{"formula": "HfTi₂PtAu₂Al₃", "sg": "Amm2, #38", "xc": "SevenNet-0 (machine-learned potential)", "arithmetic mean of the Voigt and Reuss shear moduli [GPa]": 19.35, "Hill-averaged Young's modulus [GPa]": 55.48, "polycrystalline Poisson's ratio ν (Hill average)": 0.433, "vL (polycrystal) [km/s]": 4.048, "transverse acoustic velocity vT in polycrystalline form [km/s]": 1.389, "Debye temperature from elastic constants [K]": 181.6}
{"formula": "Mg₂AsSbO₆", "sg": "R-3, #148", "xc": "SevenNet-l3i5 (machine-learned potential)", "arithmetic mean of the Voigt and Reuss shear moduli [GPa]": 59.01, "Hill-averaged Young's modulus [GPa]": 152.0, "elastic stiffness constant C11 [GPa]": 252.5, "elastic stiffness constant C12 [GPa]": 93.77, "elastic stiffness constant C13 [GPa]": 65.21, "elastic stiffness constant C33 [GPa]": 159.3}
{"formula": "Hg₂Zn₂Se₃Te", "sg": "C2, #5", "xc": "MACE-MPA-0 (machine-learned potential)", "arithmetic mean of the Voigt and Reuss shear moduli [GPa]": 16.91, "Hill-averaged Young's modulus [GPa]": 44.95, "polycrystalline Poisson's ratio ν (Hill average)": 0.329, "vL (polycrystal) [km/s]": 3.187, "transverse acoustic velocity vT in polycrystalline form [km/s]": 1.610, "Debye temperature from elastic constants [K]": 175.9}
{"formula": "Cu₂STe", "sg": "R3m, #160", "xc": "PET-MAD-S 1.6 (machine-learned potential)", "arithmetic mean of the Voigt and Reuss shear moduli [GPa]": 15.28, "Hill-averaged Young's modulus [GPa]": 42.87, "elastic stiffness constant C11 [GPa]": 88.90, "elastic stiffness constant C12 [GPa]": 62.56, "elastic stiffness constant C13 [GPa]": 62.18, "elastic stiffness constant C33 [GPa]": 116.7}
{"formula": "Sn₅STe₄", "sg": "C2/m, #12", "xc": "DFT (PBEsol)", "arithmetic mean of the Voigt and Reuss shear moduli [GPa]": 29.58, "Hill-averaged Young's modulus [GPa]": 73.92, "polycrystalline Poisson's ratio ν (Hill average)": 0.250, "vL (polycrystal) [km/s]": 3.719, "transverse acoustic velocity vT in polycrystalline form [km/s]": 2.148, "Debye temperature from elastic constants [K]": 229.9}
{"formula": "cadmium mercury zinc telluride (Cd₂Hg₂ZnTe₅)", "sg": "Cm, #8", "xc": "DFT (PBEsol)", "arithmetic mean of the Voigt and Reuss shear moduli [GPa]": 15.54, "Hill-averaged Young's modulus [GPa]": 41.60, "polycrystalline Poisson's ratio ν (Hill average)": 0.339, "vL (polycrystal) [km/s]": 3.082, "transverse acoustic velocity vT in polycrystalline form [km/s]": 1.522, "Debye temperature from elastic constants [K]": 158.7}
{"formula": "intermetallic Rh₂CdIn₃", "sg": "Fmmm, #69", "xc": "MACE-MPA-0 (machine-learned potential)", "arithmetic mean of the Voigt and Reuss shear moduli [GPa]": 42.70, "Hill-averaged Young's modulus [GPa]": 109.2, "highest phonon frequency at q = 0 for the cell used in the calculation [1/cm]": 206.8, "ΔE_mix vs. I4/mcm RhIn₂ and I4/mcm RhCd₂ [meV per atom]": -15.96, "polycrystalline Poisson's ratio ν (Hill average)": 0.279, "vL (polycrystal) [km/s]": 4.058}
{"formula": "Ti₄Te₃Se", "sg": "C2, #5", "xc": "hybrid DFT (HSE06)", "arithmetic mean of the Voigt and Reuss shear moduli [GPa]": 66.61, "Hill-averaged Young's modulus [GPa]": 166.1, "polycrystalline Poisson's ratio ν (Hill average)": 0.246, "vL (polycrystal) [km/s]": 5.363, "transverse acoustic velocity vT in polycrystalline form [km/s]": 3.111, "Debye temperature from elastic constants [K]": 380.6}
{"formula": "SnGeSTe", "sg": "Pm, #6", "xc": "rev-vdW-DF2", "arithmetic mean of the Voigt and Reuss shear moduli [GPa]": 15.78, "Hill-averaged Young's modulus [GPa]": 40.83, "polycrystalline Poisson's ratio ν (Hill average)": 0.293, "vL (polycrystal) [km/s]": 3.281, "transverse acoustic velocity vT in polycrystalline form [km/s]": 1.774, "Debye temperature from elastic constants [K]": 191.7}
{"formula": "KCd₂BO₃BrCl", "sg": "R3, #146", "xc": "Hartree-Fock", "arithmetic mean of the Voigt and Reuss shear moduli [GPa]": 10.17, "Hill-averaged Young's modulus [GPa]": 26.80, "elastic stiffness constant C11 [GPa]": 60.38, "elastic stiffness constant C12 [GPa]": 20.32, "elastic stiffness constant C13 [GPa]": 13.88}
{"formula": "CaEu5Zn4Ga2", "sg": "I4/mmm", "xc": "PET-OMat-S (machine-learned potential)", "arithmetic mean of the Voigt and Reuss shear moduli [GPa]": 23.42, "Hill-averaged Young's modulus [GPa]": 56.82, "highest phonon frequency at q = 0 for the cell used in the calculation [1/cm]": 155.7, "ΔE_mix vs. P4/mmm Ca₃Zn₂Ga and P4/mmm Eu₃Zn₂Ga [meV per atom]": 0.426, "polycrystalline Poisson's ratio ν (Hill average)": 0.213, "vL (polycrystal) [km/s]": 3.185}
{"formula": "Hf₂NS", "sg": "P6₃/mmc, #194", "xc": "SevenNet-0 (machine-learned potential)", "arithmetic mean of the Voigt and Reuss shear moduli [GPa]": 66.25, "Hill-averaged Young's modulus [GPa]": 174.9, "elastic stiffness constant C11 [GPa]": 250.9, "elastic stiffness constant C12 [GPa]": 104.5, "elastic stiffness constant C13 [GPa]": 121.4, "elastic stiffness constant C33 [GPa]": 263.5}
{"formula": "strontium rhodium iridium germanide (SrRhIrGe₂)", "sg": "I-4m2, #119", "xc": "PET-OMat-S (machine-learned potential)", "arithmetic mean of the Voigt and Reuss shear moduli [GPa]": 54.24, "Hill-averaged Young's modulus [GPa]": 133.9, "elastic stiffness constant C11 [GPa]": 178.2, "elastic stiffness constant C12 [GPa]": 62.28, "elastic stiffness constant C13 [GPa]": 52.88, "elastic stiffness constant C33 [GPa]": 99.12}
{"formula": "zirconium titanium tantalum nitride (ZrTi₂TaN₄)", "sg": "P2/m, #10", "xc": "SevenNet-0 (machine-learned potential)", "arithmetic mean of the Voigt and Reuss shear moduli [GPa]": 89.27, "Hill-averaged Young's modulus [GPa]": 241.5, "polycrystalline Poisson's ratio ν (Hill average)": 0.353, "vL (polycrystal) [km/s]": 6.865, "transverse acoustic velocity vT in polycrystalline form [km/s]": 3.276, "Debye temperature from elastic constants [K]": 499.7}
{"formula": "calcium tin selenide (CaSnSe₂)", "sg": "P4/mmm, #123", "xc": "DFT (PBEsol)", "arithmetic mean of the Voigt and Reuss shear moduli [GPa]": 29.46, "Hill-averaged Young's modulus [GPa]": 74.88, "elastic stiffness constant C11 [GPa]": 95.81, "elastic stiffness constant C12 [GPa]": 50.50, "elastic stiffness constant C13 [GPa]": 16.29, "elastic stiffness constant C33 [GPa]": 132.5}
{"formula": "In₂Ga₂Se₃Te", "sg": "Cm, #8", "xc": "rVV10", "arithmetic mean of the Voigt and Reuss shear moduli [GPa]": 14.65, "Hill-averaged Young's modulus [GPa]": 37.55, "polycrystalline Poisson's ratio ν (Hill average)": 0.282}
{"formula": "barium calcium sulfide (BaCa₂S₃)", "sg": "P-3m1, #164", "xc": "PET-OMat-S (machine-learned potential)", "arithmetic mean of the Voigt and Reuss shear moduli [GPa]": 31.78, "Hill-averaged Young's modulus [GPa]": 78.80, "elastic stiffness constant C11 [GPa]": 87.78, "elastic stiffness constant C12 [GPa]": 28.68, "elastic stiffness constant C13 [GPa]": 32.97, "elastic stiffness constant C33 [GPa]": 89.65}
{"formula": "lanthanum osmium hydride (LaOsH₆)", "sg": "R-3m, #166", "xc": "MACE-MPA-0 (machine-learned potential)", "remark": "doubtful: it relaxed to a cell whose proportions differ from the given one's by over 8%", "arithmetic mean of the Voigt and Reuss shear moduli [GPa]": 24.70, "Hill-averaged Young's modulus [GPa]": 65.43, "elastic stiffness constant C11 [GPa]": 130.1, "elastic stiffness constant C12 [GPa]": 37.74, "elastic stiffness constant C13 [GPa]": 26.07, "elastic stiffness constant C33 [GPa]": 120.8}
{"formula": "HfNiCuIn", "sg": "F-43m", "xc": "PET-OMat-S (machine-learned potential)", "arithmetic mean of the Voigt and Reuss shear moduli [GPa]": 50.74, "Hill-averaged Young's modulus [GPa]": 135.0, "elastic stiffness constant C11 [GPa]": 170.4, "elastic stiffness constant C12 [GPa]": 113.6, "elastic stiffness constant C44 [GPa]": 74.82, "polycrystalline Poisson's ratio ν (Hill average)": 0.330}
{"formula": "As2S2Se", "sg": "R-3m", "xc": "DFT (LDA)", "arithmetic mean of the Voigt and Reuss shear moduli [GPa]": 33.86, "Hill-averaged Young's modulus [GPa]": 82.31, "elastic stiffness constant C11 [GPa]": 133.0, "elastic stiffness constant C12 [GPa]": 37.24, "elastic stiffness constant C13 [GPa]": 25.94}
{"formula": "Ga3PAs2", "sg": "Imm2", "xc": "DFT (r2SCAN)", "arithmetic mean of the Voigt and Reuss shear moduli [GPa]": 50.92, "Hill-averaged Young's modulus [GPa]": 125.4, "polycrystalline Poisson's ratio ν (Hill average)": 0.231, "Vickers hardness HV from an empirical formula [GPa]": 7.689, "vL (polycrystal) [km/s]": 5.430}
{"formula": "silver bismuth tungsten oxide (AgBiW₂O₈)", "sg": "P-1, #2", "xc": "PET-MAD-S 1.6+D3(BJ) (machine-learned potential)", "arithmetic mean of the Voigt and Reuss shear moduli [GPa]": 36.11, "Hill-averaged Young's modulus [GPa]": 94.32, "polycrystalline Poisson's ratio ν (Hill average)": 0.306, "vL (polycrystal) [km/s]": 3.909, "transverse acoustic velocity vT in polycrystalline form [km/s]": 2.067, "Debye temperature from elastic constants [K]": 290.3}
{"formula": "Ag3Pt5", "sg": "Amm2", "xc": "EAM (force field)", "arithmetic mean of the Voigt and Reuss shear moduli [GPa]": 55.83, "Hill-averaged Young's modulus [GPa]": 154.3, "polycrystalline Poisson's ratio ν (Hill average)": 0.381, "vL (polycrystal) [km/s]": 4.066, "transverse acoustic velocity vT in polycrystalline form [km/s]": 1.780, "Debye temperature from elastic constants [K]": 241.0}
{"formula": "intermetallic Mg₂Pd", "sg": "P-3m1, #164", "xc": "PET-OMat-S (machine-learned potential)", "arithmetic mean of the Voigt and Reuss shear moduli [GPa]": 23.91, "Hill-averaged Young's modulus [GPa]": 63.68, "elastic stiffness constant C11 [GPa]": 108.5, "elastic stiffness constant C12 [GPa]": 58.05, "elastic stiffness constant C13 [GPa]": 29.57, "elastic stiffness constant C33 [GPa]": 118.0}
{"formula": "SrGeV2O8", "sg": "P-3", "xc": "DFT (PBEsol)", "arithmetic mean of the Voigt and Reuss shear moduli [GPa]": 30.24, "Hill-averaged Young's modulus [GPa]": 70.17, "elastic stiffness constant C11 [GPa]": 66.88, "elastic stiffness constant C12 [GPa]": -8.87, "elastic stiffness constant C13 [GPa]": 34.69}
{"formula": "silver indium sulfide (AgIn₅S₈)", "sg": "P-42m, #111", "xc": "PET-MAD-S 1.6 (machine-learned potential)", "arithmetic mean of the Voigt and Reuss shear moduli [GPa]": 14.16, "Hill-averaged Young's modulus [GPa]": 37.00, "elastic stiffness constant C11 [GPa]": 46.16, "elastic stiffness constant C12 [GPa]": 34.73, "elastic stiffness constant C13 [GPa]": 23.17, "elastic stiffness constant C33 [GPa]": 37.95}
{"formula": "intermetallic SrMgCd₂Zn₂", "sg": "P-3m1, #164", "xc": "PET-OMAD-S (machine-learned potential)", "arithmetic mean of the Voigt and Reuss shear moduli [GPa]": 25.54, "Hill-averaged Young's modulus [GPa]": 64.26, "elastic stiffness constant C11 [GPa]": 95.91, "elastic stiffness constant C12 [GPa]": 40.42, "elastic stiffness constant C13 [GPa]": 20.05, "elastic stiffness constant C33 [GPa]": 61.95}
{"formula": "magnesium zinc aluminum oxide (MgZnAl₄O₈)", "sg": "R3m, #160", "xc": "PET-MAD-S 1.6 (machine-learned potential)", "arithmetic mean of the Voigt and Reuss shear moduli [GPa]": 114.3, "Hill-averaged Young's modulus [GPa]": 286.8, "elastic stiffness constant C11 [GPa]": 372.9, "elastic stiffness constant C12 [GPa]": 117.4, "elastic stiffness constant C13 [GPa]": 96.07, "elastic stiffness constant C33 [GPa]": 388.6}
{"formula": "Ca2Ag3Ga", "sg": "Cm", "xc": "PET-OMat-S (machine-learned potential)", "arithmetic mean of the Voigt and Reuss shear moduli [GPa]": 18.19, "Hill-averaged Young's modulus [GPa]": 48.41, "polycrystalline Poisson's ratio ν (Hill average)": 0.331, "vL (polycrystal) [km/s]": 3.564, "transverse acoustic velocity vT in polycrystalline form [km/s]": 1.793, "Debye temperature from elastic constants [K]": 210.0}
{"formula": "In₂GaAl₃As₄Sb₂", "sg": "Cm, #8", "xc": "PET-OMat-S (machine-learned potential)", "arithmetic mean of the Voigt and Reuss shear moduli [GPa]": 27.58, "Hill-averaged Young's modulus [GPa]": 70.16, "highest phonon frequency at q = 0 for the cell used in the calculation [1/cm]": 334.0, "ΔE_mix vs. Cm In₃Al₃As₄Sb₂ and Cm Ga₃Al₃As₄Sb₂ [meV per atom]": 18.53, "polycrystalline Poisson's ratio ν (Hill average)": 0.272, "Vickers hardness HV from an empirical formula [GPa]": 4.164}
{"formula": "C11b Ti₂Pd", "xc": "PET-OMAD-S (machine-learned potential)", "arithmetic mean of the Voigt and Reuss shear moduli [GPa]": 48.78, "Hill-averaged Young's modulus [GPa]": 130.8, "elastic stiffness constant C11 [GPa]": 196.9, "elastic stiffness constant C12 [GPa]": 110.2, "elastic stiffness constant C13 [GPa]": 125.0, "elastic stiffness constant C33 [GPa]": 140.9}
{"formula": "Cu₄Zr₂Se₃S₃", "sg": "Cm, #8", "xc": "PET-OMAD-S+D3(BJ) (machine-learned potential)", "arithmetic mean of the Voigt and Reuss shear moduli [GPa]": 25.79, "Hill-averaged Young's modulus [GPa]": 68.07, "highest phonon frequency at q = 0 for the cell used in the calculation [1/cm]": 363.0, "ΔE_mix vs. C2/m Cu₂ZrS₃ and C2/m Cu₂ZrSe₃ [meV per atom]": 11.59, "polycrystalline Poisson's ratio ν (Hill average)": 0.320, "vL (polycrystal) [km/s]": 4.072}